compound  space group  system  functional  result
α-Al2O3  -  (C_O–Ga_Al) defect complex, q = +3, point group C1  r2SCAN  interatomic distance d_C–O from the defect C, averaged over 2 adjacent O atoms 1.423 angstrom; net spin magnetic moment 1 Bohr magnetons
HfO2  Pca21  C on O's site next to Mg on Hf's site, charge +1, at a 3-fold site of O, C1 symmetry  PBEsol at r2SCAN's lattice  interatomic distance d_C–O from the defect C, averaged over 2 adjacent O atoms 1.396 angstrom